Simulation summary

InGaZnO4 in the amorphous state, Zn atom (bonded to 4 O; 2.86 Å from the defect) at interstitial H (charge -1; as a hydroxyl; nearest metals In at 2.5 Å, In at 2.5 Å, In at 2.6 Å, Zn at 2.9 Å and Ga at 3.1 Å)
functional: r2SCAN meta-GGA
remark: such values missed their lab check; a learned potential made the glass; metals trap two of the electrons, and in HSE06 such forms are almost never as stable as charge +1; includes a lasting rearrangement of the glass
⁶⁷Zn NQCC (C_Q): 25.5 MHz
electric field gradient asymmetry parameter: 0.85